Simulation summary

compound; system; theory; remark; ¹⁷O quadrupole coupling constant (C_Q) [MHz]
reduced-density amorphous InGaZnO4 (ρ = 5.53 g cm⁻³); O atom (bonded to 2 In and 1 Zn at 1.96 to 2.07 Å), non-defective cell, melt-quench realization 8; HSE06 on r2SCAN geometries; "such values missed their lab check; a learned potential made the glass"; 5.36